Computed values

w-AlN, complex of Mg substituting for Al and Mg substituting for Al (MgAl–MgAl), charge 0, spin 1, about Cs symmetry, nucleus: Al with 4 N at 1.87 to 1.91 Å, 2.93 Å from the atom with the most spin | HSE06 | ²⁷Al CQ: 5.03 MHz | nuclear quadrupole coupling asymmetry η: 0.33 | spin density integrated over the atom's Voronoi cell: -0.005 electrons | s-orbital spin population in the atom's PAW sphere: -0.003 electrons | p-projected spin magnetization within the atom's PAW sphere: -0.006 electrons | integrated d spin density inside the atomic PAW sphere: 0.004 electrons